DFT results

## ordered Si0.5Ge0.25Sn0.25 in P3m1, No. 156, (11-20) surface, 6.1 Å slab, dangling bonds saturated with H
r²SCAN results
electron affinity (EA): 2.9 eV

## Ta2O5 in Pmmn, No. 59, (010) surface, film thickness 6.6 Å
PBEsol results
electron affinity (EA): 3.8 eV
expt.: Ta2O5 (phase not stated): electron affinity = 3.3 eV

## InAl2PAs2 in I-4m2, No. 119, (100) surface, film thickness 8.1 Å
revTPSS results
electron affinity (EA): 4.2 eV

## Ga3AlP3As in R3m, No. 160, (11-20) surface, film thickness 3.9 Å
SCAN results
electron affinity (EA): 3.7 eV

## Ge2BiSb3Te8 in Pm, No. 6, ultrathin sheet, 1-layer-thick film
r²SCAN results
remark: doubtful
electron affinity (EA): 4.7 eV

## In2Ga2AlP5 in Cm, No. 8, (010) surface, film thickness 4.0 Å
PBEsol results
electron affinity (EA): 3.8 eV

## Bi3SbSeTe5 in Cm, No. 8, (010) surface, film thickness 4.3 Å
PBEsol results
electron affinity (EA): 3.6 eV

## PTeAsSe2 in Cm, No. 8, ultrathin sheet, 2L
PBE+D3(BJ) results
remark: doubtful
electron affinity (EA): 4.4 eV